Calculated properties

* NbSi3C4 (P3m1): GFN1-xTB (tight binding) (remark: doubtful: the average over energy may be far from the value at the Fermi level itself, and can even change the other way) density of states within about 0.4 eV of the Fermi level 0.450 states/eV per atom
* PbZn<sub>2</sub> (P6<sub>3</sub>/mmc, #194): optB86b-vdW (remark: doubtful) density of states within about 0.4 eV of the Fermi level 0.331 states/eV per atom
* Fe<sub>6</sub>Si<sub>6</sub>Ti (P6/mmm, #191): DFT (PBEsol) density of states within about 0.4 eV of the Fermi level 0.872 states/eV per atom, spin polarisation near the Fermi level -39.24 %, largest spin moment on one atom 1.235 μB
* CoPW (Pnma, #62), +2.4% biaxial strain in the (001) plane, other dimensions held: DFT (PBEsol) density of states within about 0.4 eV of the Fermi level 0.652 states/eV per atom